| crystal | space group | system | method | remark | result |
|---|---|---|---|---|---|
| bare Ir(111) | - | band of the rock of CH3 bonded to Ir (2 modes per cell) at the reacting site after the step SiMe3* → SiMe2* + Me* (earlier: SiMe3(NMe2) dissociates at its bond to NMe2), 1.0 nm² cell | rev-vdW-DF2 | such values missed their lab check in r2SCAN+rVV10; the product may have lower forms | harmonic wavenumber (intensity-weighted mean) 744 cm-1 |
| sphalerite zinc telluride | - | P at the Te position (P_Te), charge -1, Td symmetry, local vibrational mode: the 2nd highest of 2, mostly of atoms other than the defect's P | RPBE at r2SCAN's lattice | may lie within the host's longitudinal optical band | harmonic wavenumber (64-site cell, one k-point) 211 cm-1 |
| (2×2)-O/Ru(0001), 0.25 ML in hcp hollow sites | - | gain peak (mostly the rock of CH3 bonded to N; the 3rd highest in wavenumber of 3 such) in the infrared difference spectrum (after less before, reacting groups only, field normal to the surface, 20 cm-1 line width) of the step Ti(NMe2)4 → Ti(NMe2)3* + NMe2*, lateral cell size 1.0 nm² | r2SCAN+rVV10 | such values missed their lab check in r2SCAN+rVV10; the product may have lower forms | harmonic wavenumber 1066 cm-1 |
| adsorbate-free Mo(110) | - | band of the rock of CH3 bonded to Al and Mo (mixed with the rock of CH3 bonded to Al; the lower in wavenumber of 2 such; one mode per cell) at the reacting site after the step AlMe3 → AlMe2* + Me*, lateral cell size 1.1 nm² | DFT-PBEsol | such values missed their lab check in r2SCAN+rVV10; the product may have lower forms | harmonic wavenumber 591 cm-1 |
| zinc-blende gallium(III) arsenide | F-43m, no. 216 | vacancy-C pair (V_As–C_As), charge 0, C1 symmetry, local vibrational mode: the highest of 3, mainly a stretch of Ga-C | RPBE at r2SCAN's lattice | - | harmonic wavenumber (64-site cell, one k-point) 617 cm-1 |
| (101)-oriented alpha-cristobalite SiO2 with 4.9 Q3 Si-OH surface sites per nm² | - | band of the C-C stretch of CH bonded to two C and Ru (the lower in wavenumber of 2 such; one mode per cell) at the reacting site after the step O-H* + RuCp2 → O-Ru(C5H5)* + CpH, lateral cell size 1.6 nm² | rev-vdW-DF2 | such values missed their lab check in r2SCAN+rVV10; the product may have lower forms | harmonic wavenumber 1095 cm-1 |
| bare W(110) | - | band of the umbrella of CH3 bonded to C (mixed with the scissor of CH2 bonded to C and Ru; C-C stretch of CH2 bonded to C and Ru; the lower in wavenumber of 2 such; one mode per cell) at the reacting site after the step Ru(dmbd)(CO)3 → Ru(dmbd)(CO)2* + CO* (dmbd = 2,3-dimethylbutadiene), 1.1 nm² cell | r2SCAN+rVV10 | such values missed their lab check in r2SCAN+rVV10; the product may have lower forms | harmonic wavenumber 1357 cm-1; harmonic wavenumber with D in place of H 1040 cm-1 |
| wurtzite GaN | P63mc | B on Ga's site next to a vacancy of N, charge +1, C3v symmetry, local vibrational mode: the highest of 5, 2-fold degenerate | PBEsol at r2SCAN's lattice | - | harmonic wavenumber 934 cm-1 |
| H/Si(110) (H-capped everywhere but the reacting site) | - | gain peak (mostly the Ge-H stretch of GeH bonded to Ge and two Si) in the infrared difference spectrum (after less before, reacting groups only, field normal to the surface, 20 cm-1 line width) of the step SiH3CH3(g) → SiH2CH3* + H* (at two bonded surface atoms (bare Ge and bare Ge)), lateral cell size 1.3 nm² | r2SCAN+rVV10 | the product may have lower forms | harmonic wavenumber 2048 cm-1 |
| hafnon (hafnium orthosilicate) | - | P-F pair (P_Si–F_O), charge -4, C1 symmetry, local vibrational mode: the 3rd highest of 3, mostly of atoms other than the defect's P and F, in a phonon gap | HSE06 at r2SCAN's lattice | its lab check passed, but had no case like this; may lie within the host's longitudinal optical band | harmonic wavenumber 705 cm-1 |
| germanium-I | - | Li-Si pair (Li_i–Si_Ge), at the measured lattice, charge +1, C2v symmetry, local vibrational mode: the 6th highest of 6, shared by the defect's Si and Li | DFT-r2SCAN | - | harmonic wavenumber 348 cm-1; harmonic wavenumber (⁶Li in place of ⁷Li at the defect's Li) 352 cm-1; harmonic wavenumber (³⁰Si in place of ²⁸Si at the defect's Si) 340 cm-1 |
| Si0.5Ge0.5(100)-(2×1), with one H on each dimer atom | - | band of the symmetric C-H stretch of CH3 bonded to C (3 modes per cell) at the reacting site after the step Si-H* + Hf(NEtMe)4 → Si-Hf(NEtMe)3* + HNEtMe, 1.2 nm² cell | rev-vdW-DF2 | one random arrangement of the alloy; the product may have lower forms | harmonic wavenumber (intensity-weighted mean) 2938 cm-1 |
| β-Si3N4(0001) with 6.0 NH2 and 6.0 NH per nm² | - | band of the wag of NH2 bonded to Hf and Si (mixed with the Si-N stretch of NH2 bonded to Hf and Si; the 4th highest in wavenumber of 4 such; one mode per cell) at the reacting site after the step N-H* + HfI4 → N-HfI3* + HI, 1.5 nm² cell | rev-vdW-DF2 | such values missed their lab check in r2SCAN+rVV10; the product may have lower forms; less sure, as it couples to atoms that were held | harmonic wavenumber 764 cm-1 |
| bixbyite In2O3 | Ia-3 | C on O's site next to Ga on In's site, charge +2, C1 symmetry, local vibrational mode: the highest of 3 found about its light atoms, an asymmetric O-C-O stretch | RPBE at r2SCAN's lattice | its lab check passed, but had no case like this | harmonic wavenumber 1411 cm-1 |
| amorphous InGaZnO4 surface model (OH coverage = 6.9 nm⁻²) | - | band of the rock of CH2 bonded to C and N (mixed with the rock of CH3 bonded to C; the lower in wavenumber of 2 such; 2 modes per cell) at the reacting site before the step O-H* + O-SiH2(NEt2)* → (O)2SiH2* + HNEt2 (earlier: SiH2(NEt2)2 binds at O-H and loses NEt2 as HNEt2), lateral cell size 1.2 nm² | DFT-PBEsol | such values missed their lab check in r2SCAN+rVV10; one small patch, and a learned potential made the glass | harmonic wavenumber (intensity-weighted mean) 762 cm-1 |
| hydroxylated m-ZrO2(001) surface at a bridging OH coverage of 7.5 nm⁻² | - | band of the O-H stretch of hydrogen-bonded OH bonded to two Zr (the lower in wavenumber of 2 such; one mode per cell) at the reacting site after the step O-H* + SiMe3(NMe2) → O-SiMe3* + HNMe2, lateral cell size 1.1 nm² | rev-vdW-DF2 | such values missed their lab check in r2SCAN+rVV10; the product may have lower forms | harmonic wavenumber 3192 cm-1 |
| fluorite calcium fluoride | - | H-Na pair (H_i–Na_Ca), charge 0, C2v symmetry, local vibrational mode: the highest of 4, an asymmetric F-H-F stretch | HSE06 at r2SCAN's lattice | - | harmonic wavenumber 1612 cm-1 |
| zinc-blende gallium antimonide | F-43m, no. 216 | vacancy-Si pair (V_Sb–Si_Sb), charge 0, C1 symmetry, local vibrational mode: the highest of 3 | PBEsol at r2SCAN's lattice | - | harmonic wavenumber (64-site cell, one k-point) 366 cm-1 |
| alpha-SnO | P4/nmm | interstitial H next to interstitial H, charge 0, C4v symmetry, local vibrational mode: the 3rd highest of 3, mainly a rattling of the whole H2 molecule, 2-fold degenerate | RPBE at r2SCAN's lattice | - | harmonic wavenumber 569 cm-1 |
| rhombohedral LaAlO3 | R-3c | Si on Al's site next to interstitial H, charge 0, C1 symmetry, local vibrational mode: the 2nd highest of 3 | PBEsol at r2SCAN's lattice | may depend on the cell's size and k-points | harmonic wavenumber 1279 cm-1 |
| hexagonal lanthanum(III) oxide | - | vacancy-Al pair (V_O–Al_La), charge -1, at a 4-fold site of O, C1 but nearly Cs symmetry, local vibrational mode: the 2nd highest of 2, mainly a stretch of O-Al | DFT-r2SCAN | its lab check passed, but had no case like this; may lie within the host's longitudinal optical band | harmonic wavenumber 575 cm-1; harmonic wavenumber (¹⁸O in place of ¹⁶O at an O 1.85 Å from the defect's Al) 562 cm-1 |
| hydroxylated α-Al2O3(0001) (15.3 bridging OH/nm²) | - | band of the bend of OH bonded to two Al (mixed with the bend of OH bonded to two Al and Ti; the 2nd highest in wavenumber of 3 such; one mode per cell) at the reacting site after the step O-SiMe3* + TiCl4 → O-TiCl3* + SiMe3Cl (earlier: SiMe3(NMe2) binds at O-H and loses NMe2 as HNMe2), lateral cell size 1.4 nm² | rev-vdW-DF2 | such values missed their lab check in r2SCAN+rVV10; the product may have lower forms; less sure, as it couples to atoms that were held | harmonic wavenumber 839 cm-1 |
| zinc-blende indium(III) phosphide | - | H-N pair (H_i–N_P), charge +1, C3v symmetry, local vibrational mode: the 2nd highest of 4, a bend or wag of H across its bond to N, 2-fold degenerate | PBEsol at r2SCAN's lattice | - | harmonic wavenumber (64-site cell, one k-point) 805 cm-1 |
| hydroxylated monoclinic HfO2(-111) slab carrying 2.3 bridging and 2.3 terminal OH groups per square nanometer | - | band of the bend of OH bonded to two Hf (the higher in wavenumber of 2 such; one mode per cell) at the reacting site before the step O-H* + InMe3 → O-InMe2* + CH4, lateral cell size 1.3 nm² | rev-vdW-DF2 | such values missed their lab check in r2SCAN+rVV10 | harmonic wavenumber 1080 cm-1 |